First-principles data

r²SCAN run on Y2NiGa (space group P21/m) finished: G = 26 GPa, Young's modulus E = 69 GPa
r²SCAN+rVV10 run on HfBi (space group P4/nmm), (001) surface finished: workfunction = 4.52 eV
LDA run on Pt2Ge5 (space group C2/c) finished: ΔHf = -0.28 eV atom⁻¹
r²SCAN+U run on Mn2GaTaO6 (space group R3) finished: magnetization M = 0.00 μB per atom
r²SCAN run on AlTi3N2 MAX phase, (10-12) facet finished: surface energy σ = 2.06 J/m²
r²SCAN+rVV10 run on La4Bi2Te (space group I-42d) finished: incompressibility = 57 GPa
r²SCAN run on Ca2AlO3Cl (space group P4/nmm) finished: ΔHf = -3.19 eV atom⁻¹
RPA, on RPBE's structures run on Ta4NbOs3 (space group Pmmm), (001) facet, sites: 1 finished: hydrogen adsorption energy in the random phase approximation = -0.88 eV
r²SCAN run on MnCoAl2 (space group I4/mmm) finished: G = 84 GPa, Young's modulus E = 209 GPa
r²SCAN run on BiCu8Ga7O16 (space group P1) finished: crystal density = 6.15 g/cc, signed distance to the hull of all other phases (positive above) = 173 meV per atom, E_coh per atom = 4.36 eV atom⁻¹
HSE run on La2MgNiO6 (space group R-3) finished: calculated band gap = 2.77 eV
HSE run on rhombohedral Bi2Se3 (space group R-3m) finished: calculated band gap = 0.83 eV; vs experiment: band gap = 0.27 eV (tetradymite, 298 K)
r²SCAN+rVV10 run on Y6As5Te (space group C2/m) finished: atomic volume = 25.1 Å³ per atom
r²SCAN+rVV10 run on Cr5Se8 (space group C2/m) finished: ΔHf = -0.78 eV atom⁻¹
r²SCAN run on RbNaS (space group P4/nmm) finished: G = 13 GPa, Young's modulus E = 33 GPa
RPBE run on ordered NiSn0.25Ge0.75 (space group P2_1/m) finished: ΔE_H (RPBE) = 0.01 eV, adsorption energy of OH calculated with the RPBE functional = -0.23 eV, RPBE ΔΔE_ads (H − OH) = 0.24 eV